Computed values

Task: estimate the r2SCAN result for a neutral Ni-on-Pt antisite in FePtPd3Ni3 (space group P-4m2) (32-atom cell).
Answer: average outward relaxation of the first-neighbor shell around the defect -0.043 Å and maximum displacement of a host atom from its unrelaxed position 0.088 Å

Q: What does r²SCAN+rVV10 give for a neutral Pd vacancy in MnPd2O6 (space group P-31m) (27-atom cell)?
A: The average outward relaxation of the first-neighbor shell around the defect is 0.180 Å and the maximum displacement of a host atom from its unrelaxed position is 0.197 Å.

Task: estimate the r2SCAN result for a neutral vacancy on the oxygen sublattice (V_O) (6-fold site) in orthorhombic SrTcO₃ (space group Imma, #74) (30-atom cell).
Answer: average outward relaxation of the first-neighbor shell around the defect -0.328 Å and maximum displacement of a host atom from its unrelaxed position 0.331 Å

Q: What does HSE06 give for a neutral vacancy on the oxygen sublattice (V_O) (next to 2 Ge and 1 Ti) in orthorhombic TiGeO₄ (space group P2₁2₁2, #18) (24-atom cell)?
A: The average outward relaxation of the first-neighbor shell around the defect is -0.061 Å and the maximum displacement of a host atom from its unrelaxed position is 0.505 Å.

Q: What does r²SCAN+D3(BJ) give for a neutral vacancy on the bismuth sublattice (V_Bi) (site 3 of 3) in triclinic Sc₂Bi₃SbTe₉ (space group P1, #1) (30-atom cell)?
A: The average outward relaxation of the first-neighbor shell around the defect is -0.051 Å and the maximum displacement of a host atom from its unrelaxed position is 0.206 Å.

Task: estimate the r2SCAN result for a neutral vacancy on the nitrogen sublattice (V_N) (site 2 of 8) in monoclinic Sc₃GaAl₄N₈ (space group Cm, #8) (32-atom cell).
Answer: average outward relaxation of the first-neighbor shell around the defect -0.025 Å and maximum displacement of a host atom from its unrelaxed position 0.098 Å

Task: estimate the r2SCAN result for a neutral Zr vacancy in Hf3Zr3GaBi2 (space group P-62m) (27-atom cell).
Answer: average outward relaxation of the first-neighbor shell around the defect -0.035 Å and maximum displacement of a host atom from its unrelaxed position 0.113 Å

Task: estimate the r2SCAN result for a neutral vacancy on the cobalt sublattice (V_Co) in orthorhombic W₂Ru₅Co (space group Amm2, #38) (32-atom cell).
Answer: average outward relaxation of the first-neighbor shell around the defect 0.002 Å and maximum displacement of a host atom from its unrelaxed position 0.052 Å

Task: estimate the r2SCAN result for a neutral vacancy on the oxygen sublattice (V_O) (site 8 of 9) in trigonal La₂Y₃LuO₉ (space group P3m1, #156) (45-atom cell).
Answer: average outward relaxation of the first-neighbor shell around the defect 0.007 Å and maximum displacement of a host atom from its unrelaxed position 0.074 Å

Task: estimate the r2SCAN result for a neutral vacancy on the aluminum sublattice (V_Al) (site 1 of 2) in rhombohedral Ba₂RuAlO₆ (space group R3̄m, #166) (40-atom cell) (remark: not the ground state).
Answer: average outward relaxation of the first-neighbor shell around the defect 0.156 Å and maximum displacement of a host atom from its unrelaxed position 0.164 Å

Task: estimate the r2SCAN result for a neutral In vacancy in ScIn2N3 (space group Immm) (30-atom cell).
Answer: average outward relaxation of the first-neighbor shell around the defect 0.140 Å and maximum displacement of a host atom from its unrelaxed position 0.150 Å

Q: What does r2SCAN give for a neutral titanium antisite on the scandium site (Ti_Sc) in tetragonal ScTi₂Ir₉ (space group P4/mmm, #123) (48-atom cell)?
A: The average outward relaxation of the first-neighbor shell around the defect is -0.041 Å and the maximum displacement of a host atom from its unrelaxed position is 0.044 Å.

Task: estimate the r2SCAN result for a neutral vacancy on the iron sublattice (V_Fe) in tetragonal LaFeCoB₂ (space group I4̄m2, #119) (25-atom cell).
Answer: average outward relaxation of the first-neighbor shell around the defect 0.076 Å and maximum displacement of a host atom from its unrelaxed position 0.097 Å

Task: estimate the r²SCAN+D3(BJ) result for a neutral vacancy on the antimony sublattice (V_Sb) (site 5 of 5) in trigonal BiSb₅Se₂Te₇ (space group P3m1, #156) (45-atom cell).
Answer: average outward relaxation of the first-neighbor shell around the defect -0.011 Å and maximum displacement of a host atom from its unrelaxed position 0.214 Å

Task: estimate the r2SCAN result for a neutral aluminum antisite on the phosphorus site (Al_P) (next to 1 Al and 3 In) in rhombohedral InAlPAs (space group R3m, #160) (32-atom cell).
Answer: average outward relaxation of the first-neighbor shell around the defect 0.098 Å and maximum displacement of a host atom from its unrelaxed position 0.210 Å

Task: estimate the r2SCAN result for a neutral Sn vacancy in SnGe11 (space group R3) (48-atom cell).
Answer: average outward relaxation of the first-neighbor shell around the defect -0.408 Å and maximum displacement of a host atom from its unrelaxed position 0.437 Å